Computed values

* YWMoO6 in P312: r2SCAN, with HSE06's ε∞ highest vibration at Γ, with the longitudinal shift 735 cm⁻¹, static birefringence 0.98
* Ca6As2Se3 in C2/m, no. 12: r2SCAN+rVV10 energy of formation -1.80 eV per atom
* YIn11N12 in Pmc21: r2SCAN+rVV10 net moment 0.00 μB per atom
* langbeinite-type Rb2Ni2(SO4)3, temperature: 300: r2SCAN+U share of the heat-carrying phonons' scattering that is by four-phonon collisions at 300 K by the Boltzmann equation in r2SCAN+U 16.0 %, free path beyond which half of the heat is carried at 300 K by the Boltzmann equation in r2SCAN+U 26.0 nm
* HfW3O8 in P3m1, no. 156: r²SCAN density 10.29 g/cm³, energy above competing phases 30 meV/atom, cohesive energy 6.91 eV/atom
* Zr3O2 in Amm2: r²SCAN density 6.70 g/cm³, cohesive energy 6.86 eV/atom, states at Fermi level 0.169 per eV per atom
* V3AlH in P4_2/mnm, no. 136: r²SCAN net moment 0.00 μB per atom
* BeInAlS4 in I-4, no. 82, bands: hse06, direction: fastest, kelvin: 300, field: 100, length: 50: ensemble Monte Carlo (on r2SCAN's valleys corrected by HSE06) maximum drift velocity of electrons 1.47 10⁷ cm/s, field at which electrons reach 90% of their maximum velocity 110 kV/cm, fall of the electrons' velocity between the field of its maximum and twice that field 17 %, drift velocity of electrons at 100 kV/cm 1.27 10⁷ cm/s, mean energy of electrons at 100 kV/cm 0.086 eV, mean velocity of electrons over their first 50 nm at 100 kV/cm 1.21 10⁷ cm/s